Simulation summary

Calculations on H interstitial near the amorphous HfO2/amorphous In2O3 interface (distance to interface 1 = 0.9 Å, in a-In2O3, CN(O) = 1 at q = +1, CN(In) = 2 at q = -1) with r2SCAN (remark: one site in one model; one charge is only metastable; its depth differs with its charge; the same calculation in HSE06 missed its lab check) yield a thermodynamic transition level ε(+1/-1) relative to the valence band maximum of amorphous In2O3 of 2.82 eV.